Within PBEsol, Pb$_3$SnMn$_2$ (space group Fmm2) is found to have a density of states within about 0.2 eV of the Fermi level of 0.780 states/eV per atom, a spin polarisation near the Fermi level of -21.50 % and a largest spin moment on one atom of 3.077 μB. Within mBEEF, AgCo$_8$ (space group I4/mmm) is found to have a density of states within about 0.2 eV of the Fermi level of 0.759 states/eV per atom, a spin polarisation near the Fermi level of -65.81 % and a largest spin moment on one atom of 1.828 μB. NiTi$_2$ScO$_6$ (space group R3) was studied in r2SCAN, where its density of states within about 0.2 eV of the Fermi level equals 0.368 states/eV per atom, its spin polarisation near the Fermi level equals -99.52 % and its largest spin moment on one atom equals 1.555 μB. Within MGGAC, AuCoBa$_2$N (space group P4/mmm) (biaxial ε$_∥$ = -0.5%, (001) plane) is found to have a density of states within about 0.2 eV of the Fermi level of 0.444 states/eV per atom.